Simulation summary

orthorhombic NbW5Mo (space group Fmm2) was studied in DFT (PBEsol), where its incompressibility equals 295 GPa. tetragonal AuAlGeSe4 (space group I-4) (at the lattice parameters of AuAlSiSe4) was studied in HSE06 hybrid DFT, where its incompressibility equals 44 GPa. Within EAM (force field), Fe7Ni (space group Pmmm) is found to have an incompressibility of 192 GPa. cubic LiNbFeSn (space group F-43m) was studied in optB86b-vdW, where its incompressibility equals 150 GPa. Within MACE-MPA-0 (machine-learned potential), orthorhombic AgRhGeS4 (space group Imma) is found to have an incompressibility of 85 GPa. Within DFT (PBEsol), Lu4NO3 (space group Pm-3m) (on the lattice of Sc4NO3) is found to have an incompressibility of 341 GPa. Zr2CoPtCu2In2 (space group P-4m2) (on the lattice of Zr2CoPtCu2Al2) was studied in DFT (PBEsol), where its incompressibility equals 222 GPa. Within DFT (PBEsol), tetragonal Sc3ZrAu2 (space group P4/mmm) is found to have an incompressibility of 96 GPa. orthorhombic PNO (space group I2_12_12_1) was studied in r2SCAN meta-GGA, where its incompressibility equals 58 GPa. Experimentally, PNO (cristobalite-type, I-42d) has a bulk modulus of 59.8 GPa (single crystal, 298 K, fourth-order Birch-Murnaghan fit to 55 GPa, single-crystal X-ray diffraction). Within r2SCAN meta-GGA, orthorhombic PdO2F (space group C222_1) (at the lattice parameters of NiO2F) is found to have an incompressibility of 264 GPa. Within PET-MAD-S 1.6 (machine-learned potential), rhombohedral Sr2PtHg (space group R3m) is found to have an incompressibility of 34 GPa. orthorhombic BaYNaTe3 (space group Cmcm) (at the lattice parameters of BaYAgTe3) was studied in DFT (PBEsol), where its incompressibility equals 43 GPa. tetragonal YBiO4 (space group I4_1/amd) was studied in MACE-MPA-0 (machine-learned potential) (remark: doubtful: the cell is unstable against strain in DFT), where its incompressibility equals 98 GPa. Within DFT (PBEsol), tetragonal Ag2FeCuP2O8 (space group P-4) is found to have an incompressibility of 58 GPa. Within MACE-MPA-0 (machine-learned potential), orthorhombic Mg2TiPN4 (space group Fmm2) is found to have an incompressibility of 139 GPa. rhombohedral Ga3Al2P3As2 (space group R3m) was studied in PET-OMAD-S (machine-learned potential), where its incompressibility equals 74 GPa. Within HSE06 hybrid DFT, trigonal Ca2OF2 (space group P-3m1) is found to have an incompressibility of 86 GPa. rhombohedral CsCoS2 (space group R3m) was studied in HSE06 hybrid DFT, where its incompressibility equals 68 GPa. Within PET-OMat-S (machine-learned potential), hexagonal YIn2Ga6 (space group P6/mmm) is found to have an incompressibility of 48 GPa. cubic Co2MgSi (space group Fm-3m) was studied in BEEF-vdW, where its incompressibility equals 164 GPa. Within PET-OMat-S (machine-learned potential), cubic YbAg2 (space group Fd-3m) is found to have an incompressibility of 76 GPa. Within MACE-MPA-0 (machine-learned potential), orthorhombic YLuFe2In4 (space group Amm2) is found to have an incompressibility of 71 GPa. Within DFT (PBEsol), cubic HfFe4Cu (space group F-43m) is found to have an incompressibility of 187 GPa. hexagonal Cs4Rb2SbP (space group P-6m2) was studied in r2SCAN meta-GGA, where its incompressibility equals 11 GPa. cubic Sc3Sn (space group Pm-3m) was studied in r2SCAN meta-GGA, where its incompressibility equals 67 GPa. Within PET-OMAD-S (machine-learned potential), tetragonal Ta4Zr3W (space group P4/mmm) is found to have an incompressibility of 132 GPa. Within r2SCAN meta-GGA, ScInSe2 (space group P-3m1) (on the lattice of ScInTe2) is found to have an incompressibility of 18 GPa. tetragonal Ta4Cu (space group I4/m) was studied in DFT (PBEsol), where its incompressibility equals 197 GPa. Within DFT (PBEsol), trigonal FrKNaSb (space group P-3m1) is found to have an incompressibility of 11 GPa. Within PET-OMat-S (machine-learned potential), tetragonal W2MnPtNi2 (space group P4mm) (remark: not the ground state) is found to have an incompressibility of 66 GPa. trigonal ordered WS0.5Se1.5 (space group P3m1) was studied in rev-vdW-DF2, where its incompressibility equals 53 GPa. Within DFT (PBEsol), NbFe2Ni5 (space group I4/mmm) is found to have an incompressibility of 217 GPa.